WMoSi2 (Imm2)
functional: HSE06
theoretical band gap: 0.00 eV

ZnIn2GeN4 (I-42m, No. 121)
functional: WC
theoretical band gap: 0.44 eV

Hg2AgInSe4 (I-42m, No. 121)
functional: HSE06
theoretical band gap: 0.34 eV

MgZn2S3 (R3m, No. 160)
functional: DD-PBE0
theoretical band gap: 3.82 eV